formula & case & functional & remark & quadrupole coupling C_Q of ¹⁷O [MHz] & field-gradient asymmetry η \\
\hline
non-crystalline InGaZnO4 & O atom (bonded to 1 In, 1 Ga and 2 Zn; 3.94 Å from the defect) at an O vacancy (charge 0; the missing O was bonded to 1 In, 1 Ga and 2 Zn; nearest metals Ga at 1.7 Å, Zn at 1.8 Å, Zn at 2.3 Å, In at 2.4 Å and Zn at 3.2 Å) & r2SCAN & such values missed their lab check; a learned potential made the glass; the sign means little, as η is near 1 & 3.47 & 0.97 \\